When a freestanding (011)-oriented monoclinic Hf0.5Zr0.5O2 (P21/c) thin film with a thickness of 8 cation layers (Hf planes alternating with Zr planes, each surface with 3 excess O bound as peroxo species per 38 Å² cell) is calculated with one-shot HSE06 on r2SCAN+rVV10 orbitals and geometries (remark: this method missed its lab check; the k-mesh can miss a band edge), the ionisation energy I from bulk E_v at the face with higher E_vac is 9.20 eV and the bulk-referenced ionization potential on the side with the lower vacuum level is 8.42 eV.